Computed values

- monoclinic zirconia [P2_1/c], substitutional silicon on the zirconium site (Si_Zr), overall spin moment 0 μB when the defect charge is 0, 1 μB when it is -1, metastable arrangement when it is -1: DD-r2SCAN (remark: the host also self-traps holes; such values missed their lab check) photon energy of vertical emission on hole capture at charge -1, if radiative 4.64 eV
- a-In-Ga-O (cation ratio In:Ga = 1:1), H atom (neighbours In at 2.21 Å (which has 5 O); nearest O at 2.60 and 2.63 Å; H at 0.843 Å) at an O vacancy holding two H (charge +1; as H2; the missing O was bonded to 3 Ga; nearest metals Ga at 1.8 Å, Ga at 2.2 Å, Ga at 2.3 Å, Ga at 3.3 Å and In at 3.4 Å): r2SCAN meta-GGA (remark: not checked against measurements; a learned potential made the glass; it may ionize in a larger cell; this form is never the stable one in HSE06) isotropic part of the ¹H hyperfine tensor 174 MHz, principal value of A(¹H) with the smallest magnitude 166 MHz, ¹H A-tensor principal value (middle by absolute value) 167 MHz, strongest principal hyperfine coupling to the hydrogen-1 nucleus 189 MHz
- nitrided SiO2 on the 4H-SiC{0001} faces, Si atom (bonded to 4 C at 1.85 to 1.91 Å; 3.6 Å from the defect's centre; 5.7 Å into the 4H-SiC from the interface at the Si face (0001) of 4H-SiC) at interstitial H (charge -1; 7.1 Å into the 4H-SiC from the interface at the C face (000-1) of 4H-SiC) in a stack: HSE06 ΔSCF (remark: atoms' shifts narrowly missed their lab check; one small model of the interface; the frozen core made Si's shifts 12% too large in test molecules) ΔBE(Si 2p) vs. the interior average of defect-free 4H-SiC -0.35 eV
- W [Im-3m], Al on W's site at the ⟨100⟩ edge dislocation, Burgers vector ⟨100⟩, line along ⟨011⟩, glide plane (011), one defect per 8.9 Å of line: RPBE on PBEsol geometries (remark: the same calculation in r2SCAN missed its lab check) segregation energy to the dislocation, sign chosen so that positive means attraction 1.21 eV